Simulation summary

r2SCAN meta-GGA gives a Ti-on-Al substitution (site 3 of 3) in MoAl₅ [P6₃22, no. 182] (1 in 30) a lattice constant a of 4.885 Å, a unit-cell edge length c of 8.837 Å, a mean distance between the dopant and its 12 nearest neighbours of 2.789 Å and a ΔV/V (per-atom volumes) of 0.375 %.
r2SCAN meta-GGA predicts that Zn substituting for Ge in Ni2Ge [P63/mmc] (1 in 12) has a lattice constant a of 3.982 Å, a unit-cell edge length c of 5.018 Å, a mean distance between the dopant and its 11 nearest neighbours of 2.534 Å and a ΔV/V (per-atom volumes) of -0.182 %.
GGA-PBEsol predicts that an Au-on-Ir substitution (site 1 of 3) in Y₂Ir₄NiGa₃ [C222, no. 21] (1 in 12) has a lattice constant a of 5.649 Å, a unit-cell parameter b of 5.651 Å, a unit-cell edge length c of 10.76 Å, a mean distance between the dopant and its 4 nearest neighbours of 2.543 Å and a ΔV/V (per-atom volumes) of 0.715 %.
r²SCAN+D3(BJ) gives VPt₃Se₅Te₃ [P3m1, no. 156] a lattice constant a of 3.814 Å and a unit-cell edge length c of 21.21 Å.
r2SCAN meta-GGA gives Ti₃GaC [Pm3̄m, no. 221] a lattice constant a of 4.146 Å.
r2SCAN meta-GGA gives Ba₂Cu₃VS₆ [C2/c, no. 15] a lattice constant a of 15.15 Å, a unit-cell parameter b of 8.958 Å, a unit-cell edge length c of 10.64 Å and an interaxial angle β in the conventional cell of 133.1 °.
r2SCAN meta-GGA gives Fe substituting for Ge in GeCu2O4 [C2/c] (1 in 4) a lattice constant a of 7.910 Å, a unit-cell parameter b of 7.897 Å, a unit-cell edge length c of 6.252 Å, a mean distance between the dopant and its 4 nearest neighbours of 1.841 Å and a ΔV/V (per-atom volumes) of -0.648 %.
r2SCAN meta-GGA gives Ag₃AsO₄ [P4̄3n, no. 218] a lattice constant a of 6.144 Å, a crystal density of 6.622 g/cm3, a mean NN distance of 1.959 Å and an average distance from As to its 4 nearest neighbors of 1.711 Å. Experimentally, it has a = 6.132 Å (H2_1, 90 K, diffraction) and a density of 6.657 g/cm³ (298 K).
r2SCAN meta-GGA gives Al₆P₂As₃Sb [P3m1, no. 156] a lattice constant a of 4.012 Å and a unit-cell edge length c of 19.86 Å.
r2SCAN meta-GGA predicts that Ni substituting for Rh in Sr2Rh2Ga3 [C2/m] (1 in 8) (remark: doubtful: the cells may differ in a second way, such as a distortion that only some of them made, so their differences needn't come from the stated change) has a lattice constant a of 11.13 Å, a unit-cell parameter b of 3.969 Å and a unit-cell edge length c of 7.655 Å.
r2SCAN meta-GGA predicts that an I-on-S substitution (site 2 of 2) in Sc₆Ge₂PS₃ [P1̄, no. 2] (1 in 9) has a lattice constant a of 3.805 Å, a unit-cell parameter b of 7.638 Å, a unit-cell edge length c of 8.531 Å, a mean distance between the dopant and its 6 nearest neighbours of 2.906 Å and a ΔV/V (per-atom volumes) of 2.468 %.
r2SCAN meta-GGA gives a Zn-on-Si substitution (site 1 of 2) in CaLaAgSi₃ [Fmmm, no. 69] (1 in 12) a lattice constant a of 8.393 Å, a unit-cell parameter b of 8.728 Å, a unit-cell edge length c of 14.57 Å, a mean distance between the dopant and its 3 nearest neighbours of 2.418 Å and a ΔV/V (per-atom volumes) of 0.695 %.
r2SCAN meta-GGA gives TiNb [P4/nmm, no. 129] a lattice constant a of 3.284 Å, a unit-cell edge length c of 6.517 Å, a crystal density of 6.652 g/cm3, a mean NN distance of 2.813 Å and a separation of the closest pair of atoms of 2.802 Å.
r²SCAN+D3(BJ) predicts that ZnTe [P3̄m1, no. 164] has a lattice constant a of 4.268 Å and a unit-cell edge length c of 7.146 Å.
r2SCAN meta-GGA gives a Pd-on-Ta substitution in Ta₂O₅ [Cmmm, no. 65] (25% Pd) a lattice constant a of 3.870 Å, a unit-cell parameter b of 12.82 Å, a unit-cell edge length c of 3.832 Å, a mean distance between the dopant and its 6 nearest neighbours of 1.959 Å and a ΔV/V (per-atom volumes) of -1.493 %.
r2SCAN meta-GGA gives an In-on-Al substitution in W₃Al [Pm3̄n, no. 223] (1 in 8) a lattice constant a of 4.995 Å, a mean distance between the dopant and its 12 nearest neighbours of 2.842 Å and a ΔV/V (per-atom volumes) of 1.080 %.
r2SCAN meta-GGA predicts that a Sb-on-Se substitution in Zn₃Se₂Te [Imm2, no. 44] (1 in 10) has a lattice constant a of 4.133 Å, a unit-cell parameter b of 12.35 Å, a unit-cell edge length c of 5.858 Å, a mean distance between the dopant and its 4 nearest neighbours of 2.568 Å and a ΔV/V (per-atom volumes) of 1.389 %.
r2SCAN meta-GGA predicts that a Ge-on-Ga substitution (site 2 of 2) in Ga₃AlAs₄ [Pmm2, no. 25] (1 in 12) has a lattice constant a of 4.027 Å, a unit-cell parameter b of 8.047 Å, a unit-cell edge length c of 5.690 Å, a mean distance between the dopant and its 4 nearest neighbours of 2.519 Å and a ΔV/V (per-atom volumes) of 1.031 %.
HSE06 hybrid DFT gives a Ga-on-vanadium substitution (site 3 of 3) in V₃SnO₈ [P1, no. 1] (1 in 9) a lattice constant a of 3.770 Å, a unit-cell parameter b of 6.415 Å, a unit-cell edge length c of 6.549 Å, a mean distance between the dopant and its 5 nearest neighbours of 1.962 Å and a ΔV/V (per-atom volumes) of -0.282 %.
r2SCAN meta-GGA predicts that a Ga-on-Fe substitution in full-Heusler Co₂FeSi (1 in 8) has a lattice constant a of 5.600 Å, a mean distance between the dopant and its 8 nearest neighbours of 2.448 Å and a ΔV/V (per-atom volumes) of 0.007 %.
r2SCAN meta-GGA gives LaCoSb₂ [P4/nmm, no. 129] a lattice constant a of 4.430 Å, a unit-cell edge length c of 10.08 Å, a crystal density of 7.410 g/cm3, a mean NN distance of 2.875 Å and a separation of the closest pair of atoms of 2.550 Å.
r2SCAN meta-GGA gives SrAg₂Te₂ [I4/mmm, no. 139] a lattice constant a of 4.277 Å and a unit-cell edge length c of 15.23 Å.
r2SCAN meta-GGA gives an Al-on-Ge substitution in GeSi₄C₄Sn [Cm, no. 8] (1 in 5) a lattice constant a of 5.579 Å, a unit-cell parameter b of 17.87 Å, a unit-cell edge length c of 3.104 Å, a mean distance between the dopant and its 4 nearest neighbours of 2.547 Å and a ΔV/V (per-atom volumes) of 0.154 %.
r2SCAN meta-GGA predicts that a S-on-N substitution in V₃PdN [R3̄m, no. 166] (1 in 7) has a lattice constant a of 5.599 Å, a unit-cell edge length c of 6.864 Å, a mean distance between the dopant and its 6 nearest neighbours of 2.205 Å and a ΔV/V (per-atom volumes) of 3.642 %.